Computed values

According to one-shot HSE06 on r2SCAN+rVV10 orbitals and geometries, a free-standing (111) film of 4 cation layers cut from non-polar orthorhombic (Pbcn) ZrO2 (indexed on a 5.0 × 5.6 × 5.2 Å cell, bare) (remark: not checked against measurements; the Pbcn crystal isn't quite a minimum; it may have no barrier to the lower form; only metastable; the k-mesh can miss a band edge) has an energy from the valence band maximum to the vacuum level (average of both surfaces) of 7.80 eV, an electron affinity χ (two-surface average) of 2.14 eV and a theoretical bandgap (counting any surface states) of 5.66 eV. At the r2SCAN+rVV10 level, a freestanding (011)-oriented HfO₂ thin film 4 cation layers thick, cut from the ferroelectric orthorhombic Pca2_1 phase (P along c, 1 F⁻ adsorbed on the P+ surface and 1 F substituting for O on the P− surface per 37 Å²) (remark: the same calculation in HSE06 missed its lab check; the k-mesh can miss a band edge) shows an E_vac − E_VBM(bulk) at the positive polar surface of 8.64 eV and an ionisation potential from the bulk valence band maximum at the negatively polarised face of 6.75 eV. At the HSE06 on r2SCAN+rVV10 geometries level, a free-standing (001) film of 6 cation layers cut from monoclinic (P21/c) Hf0.5Zr0.5O2 (Hf and Zr in alternate planes, at +3% biaxial strain, bare) (remark: not checked against measurements; the k-mesh can miss a band edge) shows an energy from the valence band maximum to the vacuum level (average of both surfaces) of 7.81 eV, an electron affinity χ (two-surface average) of 2.65 eV and a theoretical bandgap (counting any surface states) of 5.17 eV.